DFT results

Task: estimate the r2SCAN+rVV10 result for TiTeS in P3m1.
Answer: mean Ti Bader volume 9.8 Å3, mean Te Bader volume 33.6 Å3 and mean S Bader volume 26.8 Å3

Task: estimate the r2SCAN result for ZrNb₂Sn intermetallic in Cmcm.
Answer: mean Zr Bader volume 17.2 Å3, mean Nb Bader volume 18.5 Å3 and mean Sn Bader volume 28.0 Å3